Calculated properties

Formula	Space group	Case	Theory	Result
Ga₂Al₄O₉	P3̄c1	(101̄0)-oriented surface, outermost layer O, subsurface Al₂O₂, from the bulk band edges	HSE06	ionization energy 8.81 eV
V₃Sn	Cmcm	(001)-oriented surface, outermost layer V₃Sn, subsurface V₃Sn	r²SCAN	V surface-atom displacement along the outward normal, referenced to the slab center -0.08 angstrom; Sn surface-atom displacement along the outward normal, referenced to the slab center 0.24 angstrom
β-Ga₂O₃	-	Be–Li defect pair (BeGa–LiGa)	HSE06	pair binding energy (isolated defects minus complex) for Be_{Ga}⁰ + Li_{Ga}⁰ -> (Be_{Ga}–Li_{Ga})⁰ 0.58 eV; pair binding energy (isolated defects minus complex) for Be_{Ga}⁻ + Li_{Ga}⁰ -> (Be_{Ga}–Li_{Ga})⁻ 0.53 eV; pair binding energy (isolated defects minus complex) for Be_{Ga}⁻ + Li_{Ga}⁻ -> (Be_{Ga}–Li_{Ga})²⁻ -0.02 eV; pair binding energy (isolated defects minus complex) for Be_{Ga}⁻ + Li_{Ga}²⁻ -> (Be_{Ga}–Li_{Ga})³⁻ -0.70 eV
Sr₄Bi₃	I4̄3d	(310)-oriented surface, outermost layer half a layer of Sr, subsurface Bi and, on the other side, outermost layer half a layer of Sr, subsurface SrBi₂	r2SCAN+rVV10	average surface formation energy 0.66 J m⁻²; tensile surface stress averaged over both faces and all in-plane directions 0.3 N/m